When Rb2ScAgCl6 (space group No. 123) is calculated with PBE (remark: doubtful), the me* is 3.37 m0.
We ran PBE on Na2SrSnO4 (space group No. 187) and found that its me* is 0.44 m0.
We ran RPBE on BaPbTiSnO6 (space group No. 131) (remark: doubtful) and found that its me* is 0.54 m0.
When a two-dimensional structure of WMoSe4 (ε_biax = +2% in plane) is calculated with GLLB-SC, the me* is 0.35 m0.
We ran r2SCAN on Mg4GeSiO8 (space group P3m1) (remark: doubtful: the differences between the cells may be largely numerical noise or rounding) and found that its me* is 0.44 m0.
When SnSiO4 (space group C2) (+2% uniaxial strain along [001]) is calculated with PBEsol, the me* is 0.65 m0.
We ran PBEsol on Sn2CO6 (space group No. 21) and found that its me* is 0.41 m0.
We ran PBEsol on HfTiO4 (space group No. 119) (ε_biax = -1.2% in the (001) plane) (remark: doubtful) and found that its me* is 0.78 m0.